DFT results

rev-vdW-DF2//r2SCAN+rVV10 run on F-covered Mo(110) (0.9 F atoms per nm² on the terrace), etch step *MoF2 + *F → MoF3(g) (the Mo is an adatom, and takes F from the terrace), 1.12 nm² slab cell (remark: not checked against measurements) finished: reaction energy to the adsorbed product in its lowest form found = 0.44 eV
ωB97M-V//r2SCAN+rVV10 run on F-terminated Si(100)-(2×1), one F per dimer atom, etch step (*Si)SiF3 → *SiF + SiF2(g) (SiF2 leaving; once the site has reacted with 2 F2; Ge in place of one of the site's Si neighbours), 1.18 nm² slab cell (remark: not checked against measurements) finished: surface reaction energy before product desorption = 2.02 eV
ωB97M-V//r2SCAN+rVV10 run on amorphous WO₃ with 4.1 × 10¹⁴ OH/cm² (model of W native oxide), reaction O-H* + HfCp(OMe)3 → O-Hf(C5H5)(OMe)2* + MeOH (HfCp(OMe)3 = (cyclopentadienyl)trimethoxohafnium), in-plane cell area 1.46 nm² (remark: not checked against measurements; one patch of a glass that a learned potential made) finished: reaction energy from the separated reactants to the adsorbed products = -1.91 eV, net reaction energy with reactants and products at infinite separation = -1.80 eV, byproduct desorption energy, E_des = 0.11 eV
r2SCAN+rVV10//rev-vdW-DF2 run on reaction cyclo[CH2CH2CH2CH2CHCH]* → cyclo[CH2CH2CH2CHCHCH]* + H* on Si-terminated C49-TiSi2(021) (axes a < c < b) (remark: not checked against measurements; the surface itself rearranges) finished: reaction energy E_rxn, non-interacting separate adsorbates = 0.12 eV
HSE06-D3(BJ)//r2SCAN+rVV10 run on hydroxylated monoclinic HfO2(-111), with 2.3 terminal OH and 2.3 bridging OH per nm², reaction Mo(CO)6 → Mo(CO)5* + CO (neutral ligand's displacement), 1.31 nm² cell (remark: not checked against measurements) finished: net reaction energy including product desorption, from separated reactants to separated products = -0.19 eV, reaction energy from separated reactants to adsorbed products, before desorption = -0.56 eV, E_des (product) = 0.37 eV
ωB97M-V//r2SCAN+rVV10 run on amorphous Al2O3 with 7.2 OH per nm², reaction O-H* + Si3H8 → O-SiH(SiH3)2* + H2, 1.11 nm² cell (remark: not checked against measurements; one patch of a glass that a learned potential made; other bonds change too; the slab has a lower form) finished: reaction energy from the separated reactants to the adsorbed products = -0.84 eV, net reaction energy with reactants and products at infinite separation = -0.70 eV, byproduct desorption energy, E_des = 0.14 eV
rev-vdW-DF2//r2SCAN+rVV10 run on amorphous MoO3 with 4.1 OH per nm² (a model of molybdenum's native oxide), reaction Ru(EtCp)(NC4H4) → RuC11H13N(H)* (in which the surface's O-H bond parts, with what it took from the surface in brackets; Ru(EtCp)(NC4H4) = (ethylcyclopentadienyl)(pyrrolyl)ruthenium), 1.46 nm² cell (remark: not checked against measurements; one patch of a glass that a learned potential made) finished: reaction energy from the separated reactants to the adsorbed products = -1.69 eV
r2SCAN+rVV10//rev-vdW-DF2 run on reaction Ru(Me-amd)(CO)* → Ru(Me-amd)* + CO* on Ru(10-11), Me-amd: N,N'-dimethylacetamidinate (remark: this method puts whole depositions too far uphill; close to its periodic image, so may depend on the cell's size) finished: reaction energy E_rxn, non-interacting separate adsorbates = 0.09 eV
RPBE//rev-vdW-DF2 run on reaction CHCHCHCHCHCO* + O* → CCHCHCHCHCO* + OH* on the Rh(111) surface (remark: not checked against measurements) finished: reaction energy E_rxn, non-interacting separate adsorbates = 0.09 eV
rev-vdW-DF2 run on CH₂CH* → CH₂C* + H* on the Si-terminated (101̄1) surface of hexagonal MoSi₂ (remark: not checked against measurements) finished: reaction energy E_rxn, non-interacting separate adsorbates = -0.01 eV
r2SCAN+rVV10 run on methyl-terminated amorphous SiO₂ with residual OH (2.8 Si-CH₃ and 1.4 OH per nm²), a model of SiOCH, reaction O-H* + SiH(NMe2)3 → O-SiH(NMe2)2* + HNMe2 (SiH(NMe2)3 = tris(dimethylamino)silane), in-plane cell area 1.45 nm² (remark: not checked against measurements; one patch of a glass that a learned potential made; the gaseous product is hardly bound there; the slab may have a lower form) finished: reaction energy from the separated reactants to the adsorbed products = -0.68 eV
optB88-vdW//rev-vdW-DF2 run on the reaction Al(CH3CH(CH2)CH3)2(Cp)* → Al(CH3CH(CH2)CH3)2* + (Cp)* on Al/Co-terminated CoAl(110) (remark: this method puts whole depositions too far uphill) finished: reaction energy E_rxn, non-interacting separate adsorbates = -0.16 eV
rev-vdW-DF2 run on acac-release step SiH₃OC(CH₃)(CHC(CH₃)(O))* ⟶ acac* + SiH₃* at the Cu(111) surface, acac: acetylacetonate (remark: not checked against measurements; a lower, chelated state may have been missed) finished: reaction energy E_rxn, non-interacting separate adsorbates = 0.03 eV
rev-vdW-DF2 run on reaction Ti(cyclo[CCHCHCHCH])(Cp)* → Ti(Cp)* + cyclo[CCHCHCHCH]* on Si-terminated TiSi(210) (axes b < c < a) (remark: this method puts whole depositions too far uphill) finished: reaction energy E_rxn, non-interacting separate adsorbates = 0.12 eV
optB88-vdW//rev-vdW-DF2 run on reaction Mo(NH2)Cp2* → Mo(NH2)(Cp)* + (Cp)* on Mo/N-terminated β-Mo2N(001) (remark: this method puts whole depositions too far uphill) finished: reaction energy E_rxn, non-interacting separate adsorbates = -0.65 eV
rev-vdW-DF2 run on CCOH* dissociation to CCO* + H* at the (211) surface of iridium (remark: not checked against measurements) finished: reaction energy E_rxn, non-interacting separate adsorbates = -0.12 eV